First-principles data

When the cleavage of the Al–As bond by HBr in water for the AlCl2(H2O)-AsH2 cluster model of AlAs (3 further explicit waters, etchant at 1 mol/L, its parts already together, direct path with no adduct) is calculated with ωB97M-V/SMD//B3LYP-D4 (remark: this method missed its lab check; another path, with a much lower barrier, may be taken instead; the metal has fewer neighbors than in many solids, so may react far more easily than its film; the metal may hold too few waters; ωB97M-V's barriers on metals are below measured ones), the contribution of the gas-phase electronic energy to Δ‡G at T = 25 °C is 89.1 kJ mol⁻¹, the solvation contribution to the Gibbs free energy of activation (implicit solvent, 25 °C) is -45.5 kJ mol⁻¹, the zero-point component ΔE_ZPE of the Gibbs activation energy at 25 °C is -3.3 kJ mol⁻¹, the thermal enthalpy contribution to ΔG‡ at 25 °C is 1.1 kJ mol⁻¹ and the entropy term (-TΔS) of the free energy barrier at 25 °C is -7.0 kJ mol⁻¹. When the oxidation of the SiGe model compound GeH2(SiH3)–H at the Ge–H bond with ClO⁻ in aqueous solution (3 further explicit waters, etchant at 1 mol/L, one-step oxidation) is calculated with ωB97M-V/SMD//B3LYP-D4 (remark: this method missed its lab check; B3LYP-D4 and ωB97M-V disagree, so the saddle may be misplaced; only the oxidant's O transfer was searched, and its Cl transfer may be much faster; ωB97M-V's barriers for Ge and SiGe are far above those from measured etch rates), the contribution of the gas-phase electronic energy to Δ‡G at T = 25 °C is 66.4 kJ mol⁻¹, the solvation contribution to the Gibbs free energy of activation (implicit solvent, 25 °C) is 12.9 kJ mol⁻¹, the zero-point component ΔE_ZPE of the Gibbs activation energy at 25 °C is 1.2 kJ mol⁻¹, the thermal enthalpy contribution to ΔG‡ at 25 °C is -1.3 kJ mol⁻¹ and the entropy term (-TΔS) of the free energy barrier at 25 °C is 53.9 kJ mol⁻¹. When the oxidation of the Si-Si bond in the silicon cluster model SiH(SiH3)(OH)-SiH3 by aqueous H2O2/NH3 (3 further explicit waters, etchant at 1 mol/L, its parts already together, multistep oxidation) is calculated with ωB97M-V/SMD//B3LYP-D4 (remark: this method missed its lab check), the contribution of the gas-phase electronic energy to Δ‡G at T = 25 °C is -24.6 kJ mol⁻¹, the solvation contribution to the Gibbs free energy of activation (implicit solvent, 25 °C) is 4.5 kJ mol⁻¹, the zero-point component ΔE_ZPE of the Gibbs activation energy at 25 °C is 10.4 kJ mol⁻¹, the thermal enthalpy contribution to ΔG‡ at 25 °C is -1.9 kJ mol⁻¹ and the entropy term (-TΔS) of the free energy barrier at 25 °C is 60.2 kJ mol⁻¹. We ran ωB97M-V/SMD//B3LYP-D4 on the breaking of the Si-O bond in a cluster model of SiO2, Si(OH)2F-OSiH3, on reaction with F⁻ in the aqueous phase (no further explicit waters, etchant at 1 mol/L, associative path) (remark: this method missed its lab check; with so few waters the barrier may be far off) and found that its contribution of the gas-phase electronic energy to Δ‡G at T = 25 °C is 28.9 kJ mol⁻¹, its solvation contribution to the Gibbs free energy of activation (implicit solvent, 25 °C) is 48.2 kJ mol⁻¹, its zero-point component ΔE_ZPE of the Gibbs activation energy at 25 °C is -5.3 kJ mol⁻¹, its thermal enthalpy contribution to ΔG‡ at 25 °C is -0.3 kJ mol⁻¹ and its entropy term (-TΔS) of the free energy barrier at 25 °C is -1.0 kJ mol⁻¹. We ran ωB97M-V/SMD//B3LYP-D4 on aqueous Ge–Ge bond scission in the Ge model cluster GeH2(GeH3)–GeH3 by HF (6 further explicit waters, etchant at 1 mol/L, direct path with no adduct) (remark: this method missed its lab check; ωB97M-V's barriers for Ge and SiGe are far above those from measured etch rates) and found that its contribution of the gas-phase electronic energy to Δ‡G at T = 25 °C is 146.2 kJ mol⁻¹, its solvation contribution to the Gibbs free energy of activation (implicit solvent, 25 °C) is -35.8 kJ mol⁻¹, its zero-point component ΔE_ZPE of the Gibbs activation energy at 25 °C is -4.5 kJ mol⁻¹, its thermal enthalpy contribution to ΔG‡ at 25 °C is 4.0 kJ mol⁻¹ and its entropy term (-TΔS) of the free energy barrier at 25 °C is 44.6 kJ mol⁻¹. When the aqueous cleavage of the Si-N bond of SiCl(OH)2-NHSiH3 (a cluster model of nitride with leftover Cl) by HF2⁻ with NH4⁺ (3 further explicit waters, etchant at 1 mol/L, its parts already together, associative path) is calculated with ωB97M-V/SMD//B3LYP-D4 (remark: this method missed its lab check; ωB97M-V's Si-N barriers are far below those from measured etch rates), the contribution of the gas-phase electronic energy to Δ‡G at T = 25 °C is -37.6 kJ mol⁻¹, the solvation contribution to the Gibbs free energy of activation (implicit solvent, 25 °C) is 9.0 kJ mol⁻¹, the zero-point component ΔE_ZPE of the Gibbs activation energy at 25 °C is 10.0 kJ mol⁻¹, the thermal enthalpy contribution to ΔG‡ at 25 °C is -2.8 kJ mol⁻¹ and the entropy term (-TΔS) of the free energy barrier at 25 °C is 59.9 kJ mol⁻¹. We ran ωB97M-V/SMD//B3LYP-D4 on the aqueous cleavage of the B-O bond of [B(OH)F2-OSiH3]⁻ (a cluster model of borosilicate glass) by HF with H3O⁺ (3 further explicit waters, etchant at 1 mol/L, its parts already together, dissociative path) (remark: this method missed its lab check) and found that its contribution of the gas-phase electronic energy to Δ‡G at T = 25 °C is 19.7 kJ mol⁻¹, its solvation contribution to the Gibbs free energy of activation (implicit solvent, 25 °C) is 30.9 kJ mol⁻¹, its zero-point component ΔE_ZPE of the Gibbs activation energy at 25 °C is -0.1 kJ mol⁻¹, its thermal enthalpy contribution to ΔG‡ at 25 °C is 0.1 kJ mol⁻¹ and its entropy term (-TΔS) of the free energy barrier at 25 °C is 0.0 kJ mol⁻¹. We ran ωB97M-V/SMD//B3LYP-D4 on the aqueous cleavage of the Sn-O bond of Sn(OH)-OSnOH (a cluster model of SnO) by HCl (3 further explicit waters, etchant at 1 mol/L, its parts already together, a path on which the metal first binds the new group) (remark: this method missed its lab check; rough, as its top isn't a saddle; the metal has fewer neighbors than in many solids, so may react far more easily than its film; the metal may hold too few waters; ωB97M-V's barriers on metals are below measured ones; forms with a further bridge, which can be much lower, were left out) and found that its contribution of the gas-phase electronic energy to Δ‡G at T = 25 °C is 40.0 kJ mol⁻¹, its solvation contribution to the Gibbs free energy of activation (implicit solvent, 25 °C) is -3.9 kJ mol⁻¹, its zero-point component ΔE_ZPE of the Gibbs activation energy at 25 °C is -11.5 kJ mol⁻¹, its thermal enthalpy contribution to ΔG‡ at 25 °C is 1.3 kJ mol⁻¹ and its entropy term (-TΔS) of the free energy barrier at 25 °C is -4.2 kJ mol⁻¹. We ran ωB97M-V/SMD//B3LYP-D4 on the cleavage of the Ga–N bond by HF in water for the GaCl2(H2O)-NHGa(OH)2(H2O) cluster model of GaN (3 further explicit waters, etchant at 1 mol/L, a path on which the metal first binds the new group) (remark: this method missed its lab check; the metal has fewer neighbors than in many solids, so may react far more easily than its film; the metal may hold too few waters; ωB97M-V's barriers on metals are below measured ones; forms with a further bridge, which can be much lower, were left out) and found that its contribution of the gas-phase electronic energy to Δ‡G at T = 25 °C is 47.7 kJ mol⁻¹, its solvation contribution to the Gibbs free energy of activation (implicit solvent, 25 °C) is 9.4 kJ mol⁻¹, its zero-point component ΔE_ZPE of the Gibbs activation energy at 25 °C is -4.4 kJ mol⁻¹, its thermal enthalpy contribution to ΔG‡ at 25 °C is -2.5 kJ mol⁻¹ and its entropy term (-TΔS) of the free energy barrier at 25 °C is 6.7 kJ mol⁻¹. We ran ωB97M-V/SMD//B3LYP-D4 on the cleavage of the Si–O bond by HF in water for the SiF3-OSiH3 cluster model of SiO2 (4 further explicit waters, etchant at 1 mol/L, associative path) (remark: this method missed its lab check) and found that its contribution of the gas-phase electronic energy to Δ‡G at T = 25 °C is -8.6 kJ mol⁻¹, its solvation contribution to the Gibbs free energy of activation (implicit solvent, 25 °C) is 39.7 kJ mol⁻¹, its zero-point component ΔE_ZPE of the Gibbs activation energy at 25 °C is -3.4 kJ mol⁻¹, its thermal enthalpy contribution to ΔG‡ at 25 °C is -0.7 kJ mol⁻¹ and its entropy term (-TΔS) of the free energy barrier at 25 °C is -0.3 kJ mol⁻¹. We ran ωB97M-V/SMD//B3LYP-D4 on the aqueous reaction of water with the HfO2 model cluster HfF3-OHf(OH)3 that breaks the Hf–O bond (3 further explicit waters, in pure water, hydrolysis) (remark: this method missed its lab check; the metal has fewer neighbors than in many solids, so may react far more easily than its film; the metal may hold too few waters; ωB97M-V's barriers on metals are below measured ones; forms with a further bridge, which can be much lower, were left out) and found that its contribution of the gas-phase electronic energy to Δ‡G at T = 25 °C is 74.3 kJ mol⁻¹, its solvation contribution to the Gibbs free energy of activation (implicit solvent, 25 °C) is -8.5 kJ mol⁻¹, its zero-point component ΔE_ZPE of the Gibbs activation energy at 25 °C is -1.8 kJ mol⁻¹, its thermal enthalpy contribution to ΔG‡ at 25 °C is -0.4 kJ mol⁻¹ and its entropy term (-TΔS) of the free energy barrier at 25 °C is 0.1 kJ mol⁻¹. We ran ωB97M-V/SMD//B3LYP-D4 on the aqueous cleavage of the Si-N bond of Si(SiH3)2(NH2)-NHSiH3 (a cluster model of silicon-rich nitride) by F⁻ (3 further explicit waters, etchant at 1 mol/L, associative path) (remark: this method missed its lab check; rough, as its top isn't a saddle; ωB97M-V's Si-N barriers are far below those from measured etch rates) and found that its contribution of the gas-phase electronic energy to Δ‡G at T = 25 °C is -44.9 kJ mol⁻¹, its solvation contribution to the Gibbs free energy of activation (implicit solvent, 25 °C) is 58.8 kJ mol⁻¹, its zero-point component ΔE_ZPE of the Gibbs activation energy at 25 °C is 4.7 kJ mol⁻¹, its thermal enthalpy contribution to ΔG‡ at 25 °C is -2.5 kJ mol⁻¹ and its entropy term (-TΔS) of the free energy barrier at 25 °C is 61.8 kJ mol⁻¹.